First-principles data

orthorhombic Ti3C2N (Immm) was studied in RPA on RPBE's orbitals, for r²SCAN's lowest face, where its surface energy by the RPA equals 1.86 J/m². Within r²SCAN+rVV10, a (001) slab of monoclinic Cu2YTe3 (C2/m) is found to have a surface energy of 0.36 J/m2. A (10-12) slab of hexagonal Nb2Ti2SiC3 (P63/mmc) was studied in r2SCAN, where its work function equals 3.85 eV. A neutral Fe vacancy in FeIr2 (Immm) (Fe-rich) was studied in r2SCAN, where its formation energy equals 2.09 eV.